Computed values

compound  space group  system  theory  remark  radial force constant of the shortest C–P pair [eV/Å²]  radial force constant of the shortest C–In pair [eV/Å²]  C–In stretching force constant for the 2nd nearest In atom [eV/Å²]
zinc-blende InP  F-43m  interstitial C, neutral, 2 unpaired electrons  DFT (r2SCAN)  rough, as an atom is too loosely held to be harmonic  25.0  8.6  7.8